{"formula": "uncovered (111) face of iridium", "case": "surface Ir atom (bonded to H and 9 Ir; 0.1 Å above the adsorbate-free surface's top heavy atom) beside reacted HCl (split into Cl (on Ir) and H (on Ir)), areal coverage of 0.98 per square nanometer", "xc": "PBEsol ΔSCF on r²SCAN+rVV10 geometries", "remark": "other products may be lower", "Ir 4f7/2 core-level binding energy (CLBE, Fermi-level reference, aligned to one measured peak) [eV]": 60.54, "Ir 4f7/2 core-level shift with respect to the substrate line [eV]": -0.27}
{"formula": "substitutional nitrogen impurity (N_O) in amorphous In-Ga-Zn-O of composition In:Ga:Zn = 2:1:3", "case": "O site, defect-free cell: d(O–Ga) = 1.86 Å, d(O–Zn) = 1.99, 2.07 Å, d(O–In) = 2.24 Å", "xc": "r2SCAN", "remark": "a learned potential made the glass; not checked against measurements, and a related check on crystals missed; a single hole may be bound too weakly; one site in one model", "U_eff [eV]": -0.13}
{"formula": "cubic tungsten (W)", "sg": "Im-3m", "case": "boron interstitial defect, B2H6/H2 atmosphere at 1 bar per gas, in the absence of compound formation", "xc": "RPBE on rescaled r²SCAN geometries", "remark": "the same calculation in r2SCAN missed its lab check on heats of solution", "log₁₀ c_eq (dissolved B atoms per host atom, T = 100 °C)": -21.7, "log₁₀ c_eq (dissolved B atoms per host atom, T = 400 °C)": -9.6, "log₁₀ c_eq (dissolved B atoms per host atom, T = 800 °C)": -3.9}
{"formula": "the gas-phase dissociative ionization e⁻ + HfCp2Me → HfCpMe⁺ + Cp + 2 e⁻", "xc": "ωB97M-V//ωB97X-D3(BJ)", "remark": "not checked against measurements", "thermochemical threshold E_th(0 K) [eV]": 10.77}
{"formula": "second transition state in the aqueous cleavage of the Si-O bond of Si(CH2SiH3)(OH)2-OSiH3 (a cluster model of a low-k film or a silane's monolayer) by HF2⁻", "case": "3 further explicit waters, etchant at 1 mol/L, associative path; at this point: 3 H transfers", "xc": "B3LYP-D4/C-PCM", "Si–O distance to the leaving group [Å]": 1.678, "imaginary frequency (absolute value) [cm^-1]": 822}
{"formula": "gas-phase reaction InH2(NEtMe) → InH2 + NEtMe", "xc": "r²SCAN-D4//PBE0-D3(BJ)", "remark": "not checked against measurements", "bond dissociation energy at 298 K (as an enthalpy) [kJ mol⁻¹]": 241.8}
{"formula": "reaction Cu(hfac)(vtms)(g) + 3 Al(CH3)3(g) → CuAl2(s) + Al(hfac)(CH3)2(g) + vtms(g) + 7/3 CH3CCH(g) + 35/6 H2(g)", "case": "hfac: hexafluoroacetylacetonate, vtms: vinyltrimethylsilane, SiC5H12", "xc": "ωB97M-V with measured sublimation enthalpies and rev-vdW-DF2's formation energy of the solid", "remark": "this method missed its lab check", "reaction enthalpy at 298 K [eV]": 3.87}
{"formula": "HF adsorbate on a clean TiO2(001) substrate (anatase phase)", "case": "coverage 0.78 per nm², reacted: split into F (on Ti) and H (on O), 1 F-H bond opened", "xc": "r²SCAN+rVV10", "remark": "the real surface's reconstruction is left out", "d_min(F_ads-Ti_surf) [Å]": 1.81, "d_min(H_ads-O_surf) [Å]": 0.98, "d_min(H···F) for O-H···F hydrogen bonds donated by the surface [Å]": 1.66}
{"formula": "an isolated pair of neutral Fe and Xe atoms", "case": "lowest electronic state found, relative to the separate atoms", "xc": "scalar-relativistic ωB97M-V", "remark": "not checked against measurements", "pair potential V(r) at r = 1.3 Å [eV]": 47.50, "pair potential V(r) at r = 1.4 Å [eV]": 31.81, "pair potential V(r) at r = 1.5 Å [eV]": 21.52, "pair potential V(r) at r = 1.6 Å [eV]": 14.69, "pair potential V(r) at r = 1.8 Å [eV]": 7.073, "pair potential V(r) at r = 2 Å [eV]": 3.617}
{"formula": "decomposition of chemisorbed or physisorbed SiHCl3 to surface-bound SiCl3 and H on Co/Si-terminated CoSi(100)", "xc": "optB88-vdW//rev-vdW-DF2", "remark": "the same calculation in rev-vdW-DF2 missed its lab check; a pose with a barely broken bond is lower; it probably has a faster way to split; an earlier saddle may be higher; further bonds break past the saddle", "activation energy from the adsorbed reactant [eV]": 0.15}
{"formula": "H interstitial near the GeO2–Ge(001) interface", "case": "0.8 Å inside a-GeO2 from interface 1, O coordination number 1 (q = +1) and 1 (q = -1)", "xc": "TASK", "remark": "one site in one model; includes a wider rearrangement of the stack; the H stays a proton, with its electrons on the stack's own atoms; the same calculation in HSE06 missed its lab check", "effective correlation energy U_eff at charge state 0 [eV]": -0.52}
{"formula": "silicon (Si)", "case": "titanium interstitial defect, lowest formation energy configuration for each q", "xc": "HSE06", "relaxation volume in charge state 0 [Å3]": 5.6, "dE_f/dε for biaxial strain in the (001) plane, tension positive, q = 0 [meV/%]": -43, "strain derivative of the defect formation energy for uniaxial stress along [110] (tensile strain positive), charge state 0, minimum over defect orientations [meV/%]": -21, "strain sensitivity of the defect formation energy under [110] uniaxial tensile stress, signed maximum over orientations (q = 0) [meV/%]": -19}
{"formula": "amorphous Ga-Zn-O with Ga:Zn = 2:1", "case": "Ga atom (bonded to 4 O; 3.40 Å from the defect) (the higher in coupling of 2 such) at an O vacancy holding two H (charge 0; as two H on metals; the missing O was bonded to 3 Ga; nearest metals Ga at 1.9 Å, Ga at 2.0 Å, Ga at 2.4 Å, Ga at 3.3 Å and Ga at 3.4 Å)", "xc": "HSE06 on r²SCAN geometries", "remark": "such values missed their lab check; a learned potential made the glass", "⁷¹Ga quadrupole coupling C_Q (eQV_zz/h) [MHz]": 11.5}
{"formula": "gaseous TeEtCl⁻", "case": "doublet, anion of: chloro(ethyl)tellurium", "xc": "ωB97X-D3(BJ)", "zero-point energy correction [eV]": 1.800}
{"formula": "splitting of HCOOH* into co-products HCO* and OH* on the (10-11) face of ruthenium", "xc": "optB88-vdW//rev-vdW-DF2", "remark": "not checked against measurements", "surface reaction energy ΔE, each adsorbate in its own cell [eV]": -1.10}
{"formula": "supported Mo_3 cluster on NH2- and NH-covered β-Si3N4(10-10) (4.5 and 4.5 per nm², respectively)", "case": "before reaction with the surface", "xc": "r²SCAN+rVV10", "remark": "this method missed its lab check; may include a change of the surface itself; rests on an intact structure that is metastable against reacting with the surface; the flat form isn't level", "energy of the heaped or upright form less the flat-lying form [eV]": -0.39}